First-principles data

Compound & Case & Theory & Remark & Result \\
\hline
beta-Si$_3$N$_4$ & substitutional chromium impurity at the silicon site (Cr$_{\mathrm{Si}}$), neutral charge state, spin moment 2 μ$_B$, defect density 1×10²⁰ cm⁻³, orientationally averaged & PBEsol (partly with r²SCAN force constants) + T-matrix and Boltzmann transport & the same calculation in r2SCAN missed its lab check; leaves out scattering by the defect's spin or reorientation; this method makes the pure crystal's conductivity far too high & lattice thermal conductivity at 300 K (with only the defect's mass change) 131 W/(m K); lattice thermal conductivity at 300 K (with only the defect's force-constant change) 105 W/(m K) \\
In-Ga-Zn oxide (amorphous, 3:1:1 metal atomic ratio) & H on metal at an O vacancy holding one H (charge +1) & HSE06 on r²SCAN geometries & such values missed their lab check, which had only other elements; a learned potential made the glass; some sites include a lasting rearrangement of the glass & size of the quadrupole coupling C_Q of ²H (mean over 12 sites) 0.054 MHz; size of the quadrupole coupling C_Q of ²H (lowest of 12 sites) 0.017 MHz; size of the quadrupole coupling C_Q of ²H (highest of 12 sites) 0.084 MHz; scatter (1σ) of the size of the quadrupole coupling C_Q of ²H (over 12 sites) 0.018 MHz; size of the quadrupole coupling C_Q of ²H (mean over the 3 sites where it's bonded to 2 In) 0.064 MHz; size of the quadrupole coupling C_Q of ²H (mean over the 4 sites where it's bonded to 1 In and 1 Ga) 0.054 MHz \\
Si(100)-(2×1), with one H on each dimer atom, after replacing 3.4 H per nm² by Cl & reaction H(surface) + 1/2 Cl2(g) → Cl(surface) + 1/2 H2(g), 1.18 nm² cell & rev-vdW-DF2//r²SCAN+rVV10 & r2SCAN+rVV10 missed its lab check on metals & mean reaction energy (from zero up to this coverage) -1.70 eV \\
gas-phase dissociative electron attachment e⁻ + Ta(NtBu)Cl → Ta(NtBu) + Cl⁻ & - & ωB97M-V//ωB97X-D3(BJ) & not checked against measurements; spin-contaminated & thermochemical threshold energy at 0 K 0.94 eV \\
the reaction (Cp)* + O* → cyclo[CCHCHCHCH]* + OH* on Ir(111) & - & r²SCAN+rVV10//rev-vdW-DF2 & the same calculation in rev-vdW-DF2 missed its lab check & activation barrier from the separately adsorbed reactants 1.81 eV \\
AlH(CH$_3$)Cl* → AlHCl* + CH$_3$* reaction on aluminum-terminated γ-TiAl(110) & - & harmonic transition-state theory on r²SCAN+rVV10//rev-vdW-DF2 & the same calculation in rev-vdW-DF2 missed its lab check on barriers; the slab's lower magnetic state isn't used & log10 of the forward rate constant in s⁻¹ (200 °C) 7.2; log10 of the forward rate constant in s⁻¹ (300 °C) 8.1; log10 of the forward rate constant in s⁻¹ (400 °C) 8.8; log10 of the backward rate constant in s⁻¹ (300 °C, per site at unit coverages) 11.3; log10 of the reaction probability per collision from the gas (300 °C) 0.0 \\
InGaZnO$_4$ in non-crystalline form & one He atom & r²SCAN on r²SCAN+rVV10 geometries & not checked against measurements; a learned potential made the glass; in some cells the energy may include a settling of the glass & barrier to permeation (highest point of the easiest path through the glass, relative to the free gas, median over 5 cells) 1.63 eV; barrier to diffusion (highest point of the easiest path through the glass, relative to the lowest site, median over 5 cells) 1.32 eV \\
gas-phase reaction Mg(SH)2 → Mg(SH) + SH & - & PBE0-D3(BJ) & - & Mg-S distance to the leaving ligand in the reactant 2.284 Å; total Wiberg-Mayer bond order to the leaving ligand 0.49; relaxed force constant of the bond that breaks 166 N/m; Bader charge on the leaving ligand in the reactant -0.80 e; electronic dissociation energy to unrelaxed fragments 343 kJ/mol \\
Co in place of one Ta atom in the top plane of the Ta(110) surface & - & BEEF-vdW on rescaled rev-vdW-DF2 geometries & the same calculation in rev-vdW-DF2 missed its lab check on pure metals; a lower magnetic state may have been missed; reference state: a lower magnetic state may have been missed & segregation energy (from the like site 4.6 Å deep, negative if this site is favored) -0.29 eV \\
loss of OH from ZrCl(OH)$_2$ to give ZrCl(OH) in the gas phase & - & PBE0-D3(BJ)//ωB97X-D3(BJ) & not checked against measurements; a ground state's spin is unsure & bond dissociation energy at 0 K 5.54 eV \\
In-Ga-Zn oxide (amorphous, 10:1:1 metal atomic ratio) & O atom (bonded to 3 In and 1 Ga at 1.85 to 2.23 Å), pristine structure from quench run 4 & HSE06 on r²SCAN geometries & such values missed their lab check; a learned potential made the glass & quadrupole coupling C_Q of ¹⁷O 2.17 MHz \\
amorphous Al$_2$O$_3$ surface bearing 7.2 OH groups per nm² & reaction [C5H9O2]* + Mo(CO)6 → [C5H9O2]Mo(CO)5* + CO at a full inhibitor layer of pivalic acid (bound by tBuCOOH + OH* → C5H9O2* + H2O; 3.6 per nm²), surface cell area 1.11 nm², p = 10 Pa & transition-state theory on HSE06-D3(BJ)//r²SCAN+rVV10 & not checked against measurements; one patch of a glass that a learned potential made; the slab has a lower form; with estimated vibrations & Arrhenius activation energy of the reaction from the adsorbed state (250 °C) 1.86 eV; log10 of the rate constant of the reaction from the adsorbed state in s⁻¹ (250 °C) -5.6; log10 of the reverse rate constant in s⁻¹ (250 °C) 9.1; log10 of the reaction probability per collision (250 °C) -19.3 \\
[Ru(C$_6$H$_5$O)(H$_2$O)$_5$]²⁺ dissolved in water & octahedral, doublet, ligand bound by 1 phenolic O; ligand, in any protonation state: phenolate & B3LYP-D4/C-PCM with no outer waters & - & bond length from Ru to the ligand's phenolic O 1.929 Å; shortest bond length from Ru to water 2.060 Å; longest bond length from Ru to water 2.112 Å \\
bare TiN(100) versus amorphous HfO$_2$ with 6.7 OH per nm² & initial uptake of MoO2Cl2 with no inhibitor, at 10 Pa precursor & transition-state theory on r²SCAN+rVV10 (no better than guessing on published processes) & this method missed its lab check on sticking probabilities; first steps on ideal surfaces, not a film's selectivity; one patch of a glass that a learned potential made; this approach missed its lab check on selectivity; uptake on TiN(100) may be too high & log10 of the uptake rate on TiN(100) over that on HfO2 (250 °C) 0.0; log10 of the uptake rate on TiN(100) over that on HfO2 (400 °C) 0.0; log10 of the uptake rate on TiN(100) over that on HfO2 (550 °C) 0.0 \\
gas-phase reaction WCp2H2 + H2O → WCpH2(OH) + CpH & - & CCSD(T)//PBE0-D3(BJ) & not checked against measurements; the barrier from the reactants' complex may be much higher & activation enthalpy at 298 K (one step, from separated reactants) 177.1 kJ/mol \\
B–Ni pair (neutral atoms, isolated) & vs. E$_{cm}$, classical scattering on the repulsive part of V(r), lowest state found & scalar-relativistic r²SCAN & not checked against measurements & momentum-transfer cross section (at 100 eV) 1.71 Å²; momentum-transfer cross section (at 300 eV) 0.993 Å²; momentum-transfer cross section (at 1000 eV) 0.444 Å²; momentum-transfer cross section (at 3000 eV) 0.180 Å² \\
SiHI$_2$* → SiHI* + I* on the Si-terminated NbSi$_2$(10-12) surface & - & r²SCAN+rVV10//rev-vdW-DF2 & the same calculation in rev-vdW-DF2 missed its lab check; no saddle, as the path falls straight to the products; the top lies below the separated reactants or products & energy of the proposed path's top above the adsorbed reactant -0.04 eV \\
gaseous InH(NEtMe) & name: (ethylmethylamido)hydridoindium & ωB97X-D3(BJ) & - & Hirshfeld charge on the In atom 0.35 e; Hirshfeld charge on the lone H on the central In -0.14 e; Hirshfeld charge on the ethylmethylamido ligand -0.21 e; Hirshfeld spin population on the In atom 0.72; Hirshfeld spin population on the lone H on the central In 0.16; Hirshfeld spin population on the ethylmethylamido ligand 0.12 \\
bcc Nb & migration of the nitrogen interstitial, path: the lowest for long-range travel & GGA-PBEsol & this method makes the host too soft in shear; an unconfirmed saddle; this method missed its lab check & slope of the migration barrier with tensile biaxial strain in the (110) plane (minimum over orientations) -35 meV/%; slope of the migration barrier with tensile biaxial strain in the (110) plane (maximum over orientations) 35 meV/%; slope of the migration barrier with tensile strain under uniaxial stress along [100] (minimum over orientations) -33 meV/%; slope of the migration barrier with tensile strain under uniaxial stress along [100] (maximum over orientations) 43 meV/% \\
Ni(111) surface covered with Me-amd ligands & 0.85 nm² cell, Me-amd: N,N'-dimethylacetamidinate & rev-vdW-DF2 & at best metastable in rev-vdW-DF2; a forced packing, past saturation & work function (4.7 per nm²) 2.29 eV; mean Bader charge per adsorbate (4.7 per nm²) -0.52 e \\
In-Ga-Zn oxide (amorphous, 1:3:2 metal atomic ratio) & O atom (neighbours Ga at 1.81 Å (which has 4 O), Zn at 1.96 Å (4 O), In at 2.11 Å (5 O)), quenched structure 2, no defects, broadening of 1 eV, energy axis shifted so the ZnO peak matches experiment & r²SCAN with a full core hole & such values missed their lab check; a learned potential made the glass & onset of the O K-edge absorption (where the cross-section reaches 0.25 Mb) 532.15 eV; centroid of the O K-edge absorption (over 528 to 548 eV) 538.73 eV; peak energy of the O K-edge absorption (1st of 3 peaks) 534.3 eV; peak energy of the O K-edge absorption (2nd of 3 peaks) 536.0 eV; peak energy of the O K-edge absorption (3rd of 3 peaks) 538.0 eV \\
free-standing (10-11) film of 3 cation layers cut from hexagonal (P-3m1) La2O3 & indexed with a = 3.9 Å, b = 3.9 Å, c = 6.1 Å, no adsorbates & PBEsol on r²SCAN+rVV10 geometries & not checked against measurements; the film left that phase as it relaxed, and what it became depends on the search & excess energy per surface area (mean of both faces, relative to the crystal) 1.087 J/m²; energy relative to the bulk hexagonal (P-3m1) phase 618.8 meV per cation; magnitude of the difference between its faces' vacuum levels 0.73 eV \\
the aqueous equilibrium [Ti(OH)4(H2O)2] + CH3O3S⁻ + H⁺ ⇌ [Ti(CH3O3S)(OH)3(H2O)2] + H2O & ligand, in any protonation state: methanesulfonate & DLPNO-CCSD(T)/CBS//B3LYP-D4 plus ωB97M-V/SMD solvation with no outer waters and a literature proton hydration energy & not checked against measurements, and ωB97M-V/SMD's mean absolute error on binding constants is 8.1 log units & log10 of the equilibrium constant at 25 °C 7.2 \\
NH2 adsorbed on Ge(100)-(2×1), with one OH and one H on each dimer, and every OH on the same side of the row & coverage 0.78 per nm², intact & r²SCAN+rVV10 & at best metastable, as a reacted form is lower in r2SCAN+rVV10; a bond of the surface opens & shortest bond from adsorbate N to surface Ge 1.89 Å; shortest hydrogen bond (O-H···N, from the surface's H to the acceptor) 1.90 Å; largest change in N-H bond length on adsorption -0.008 Å \\
amorphous Ga-Zn oxide (Ga:Zn = 1:5) & Zn atom (bonded to 4 O at 1.96 to 2.03 Å) (the higher in coupling of 2 such), defect-free, quenched sample 1 & LAK on r²SCAN geometries & such values missed their lab check; a learned potential made the glass & quadrupole coupling C_Q of ⁶⁷Zn 44.5 MHz \\
gaseous GeCl4(NMe3) & name: tetrachloro(trimethylamine)germanium & ωB97X-D3(BJ) & - & largest Cl-Ge-N angle 180 degrees \\
Al(N(CH3)2)(CH3) adsorbed on Mo(111) & - & optB88-vdW//rev-vdW-DF2 & the same calculation in rev-vdW-DF2 missed its lab check & formation energy (against Al(s), CH4(g), NH3(g) and H2(g)) -0.81 eV \\
amorphous In-Zn oxide (In:Zn = 1:5) & In atom (bonded to 5 O; 3.21 Å from the defect) at interstitial H (charge -1; as a hydroxyl; nearest metals Zn at 2.3 Å, Zn at 2.3 Å, Zn at 2.6 Å, Zn at 2.7 Å and Zn at 2.9 Å) & LAK on r²SCAN geometries & such values missed their lab check, which had only other elements; a learned potential made the glass; it may ionize in a larger cell; metals trap two of the electrons, and in HSE06 such forms are almost never as stable as charge +1; the sign means little, as η is near 1 & quadrupole coupling C_Q of ¹¹⁵In -125 MHz \\
CH$_3$CH$_2$CH$_2$C* → CH$_3$CH$_2$CHC* + H* on the Si-terminated CoSi$_2$(111) surface & - & optB88-vdW//rev-vdW-DF2 & the same calculation in rev-vdW-DF2 missed its lab check & activation barrier from the adsorbed reactant 0.81 eV \\
gas-phase reaction GaH2(iPr) → GaH + C3H8 & - & transition-state theory on CCSD(T)//PBE0-D3(BJ) & not checked against measurements & log10 of the high-pressure rate constant in s⁻¹ (200 °C) -10.9; log10 of the high-pressure rate constant in s⁻¹ (300 °C) -6.7; log10 of the high-pressure rate constant in s⁻¹ (400 °C) -3.7 \\
monoclinic (P21/c) ZrO2 & clamped to the polar phase's (011) plane at +2% biaxial strain, in its own lowest orientation & GGA-PBEsol & not checked against measurements & shortest edge of the pseudocubic cell 4.922 Å; middle edge of the pseudocubic cell 5.042 Å; longest edge of the pseudocubic cell 5.362 Å \\
T-phase (P42/nmc) HfO$_2$ (101) film with 5 layers of metal ions and vacuum on both sides & Miller indices based on a 3.6 × 3.6 × 5.2 Å unit cell, each surface carrying 1 extra O in peroxide form per 45 Å² cell & r²SCAN+rVV10 & not checked against measurements; the k-mesh can miss a band edge & electron affinity (from the bulk band edge, mean of both faces) 3.10 eV \\